Fe5Pt2 (C2/m), on the lattice of Fe5Ni2; DFT (PBEsol) (remark: doubtful); density of states within about 0.2 eV of the Fermi level 1.334 states/eV per atom; spin polarisation near the Fermi level -3.54 %; largest spin moment on one atom 2.065 μB
bcc platinum; DFT (PBE); density of states within about 0.2 eV of the Fermi level 1.005 states/eV per atom; mean Fermi velocity 6.590 10⁵ m/s; energy relative to the hcp structure 36.69 meV/atom